## Hf2S2SeTe (P1), neutral Se vacancy (site 2 of 2), 24-atom cell, from the pure elements
optB88-vdW results
remark: doubtful: it includes the strain energy of another functional's geometry
E_form: 3.76 eV

## tetragonal SnAg4Ba2Ge3 (P-4m2), neutral germanium self-interstitial, 30-site supercell, all Δμ = 0 relative to the elemental phases
r2SCAN meta-GGA results
remark: doubtful
E_form: 1.25 eV

## monoclinic AlGa6As7 (C2), neutral fluorine interstitial, 56-site supercell, all Δμ = 0 relative to the elemental phases
r²SCAN+SOC results
remark: doubtful: it includes the strain energy of another functional's geometry
E_form: -2.29 eV

## rhombohedral VGaMn3Se8 (R3m), neutral gallium-on-manganese antisite, 26-site supercell, all Δμ = 0 relative to the elemental phases
PET-OMat-S (machine-learned potential) results
E_form: 0.45 eV

## Hf2ZrTiS8 (P3m1), neutral S vacancy (site 6 of 8), 36-atom cell, from the pure elements
SCAN+rVV10 results
remark: doubtful: it includes the strain energy of another functional's geometry
E_form: 1.90 eV

## Tl3In2I5 (C2/m), neutral I interstitial, 30-atom cell, from the pure elements
DFT (PBEsol) results
E_form: 0.28 eV

## triclinic NbHf2TiO8 (P1), neutral vacant oxygen site (site 3 of 4), 36-site supercell, all Δμ = 0 relative to the elemental phases
MACE-MPA-0 (machine-learned potential) results
E_form: 6.05 eV

## tetragonal PdTl2Br4 (P4/mmm), neutral vacant bromine site, 28-site supercell, all Δμ = 0 relative to the elemental phases
MACE-MPA-0 (machine-learned potential) results
E_form: 1.89 eV

## Ta4FeZn (P4/mcc), neutral Fe vacancy, 24-atom cell, from the pure elements
DFT (PBEsol) results
E_form: 2.45 eV

## rhombohedral ordered Cs1.5Li1.5As (R-3m), neutral vacant lithium site, 32-site supercell, all Δμ = 0 relative to the elemental phases
PET-OMat-S (machine-learned potential) results
E_form: 1.43 eV

## Hf3Se4Te2 (C2/m), neutral Se interstitial, 27-atom cell, from the pure elements
rVV10 results
E_form: 1.47 eV

## orthorhombic AlMn6V5 (Immm), neutral vacant manganese site (next to 2 Al, 6 Mn and 6 V), 24-site supercell, all Δμ = 0 relative to the elemental phases
r²SCAN+rVV10 results
remark: doubtful
E_form: 2.56 eV

## tetragonal NbNiO4 (I41md), neutral vacant niobium site, 36-site supercell, all Δμ = 0 relative to the elemental phases
optB88-vdW results
remark: doubtful: it includes the strain energy of another functional's geometry
E_form: 14.04 eV

## orthorhombic Ti2Si3C5 (Imm2), neutral silicon-on-titanium antisite, 50-site supercell, all Δμ = 0 relative to the elemental phases
PET-MAD-S 1.6 (machine-learned potential) results
E_form: 0.05 eV

## orthorhombic sodium aurate (Cmcm), neutral oxygen self-interstitial, 48-site supercell, all Δμ = 0 relative to the elemental phases
r²SCAN+D3(BJ)-ATM results
E_form: 0.93 eV

## monoclinic Pb5Mg2S5Se2 (Cm), neutral vacant selenium site (next to 6 Mg), 42-site supercell, all Δμ = 0 relative to the elemental phases
r2SCAN meta-GGA results
remark: doubtful
E_form: 3.39 eV